First-principles data

Task: estimate the PBEsol+DMFT result for W2MoSe2Te4 (P3m1, #156).
Answer: long-time d-shell moment in the paramagnet (maximum over sites) 0.058 Bohr magnetons and largest instantaneous d-shell magnetic moment 1.793 Bohr magnetons